Calculated properties

crystal; space group; case; functional; substitution energy [eV]
triclinic Ti4Ta3NbC8; P-1, #2; S substitutional on C (site 4 of 4), 1 of 16 replaced; DFT-PBEsol; 0.56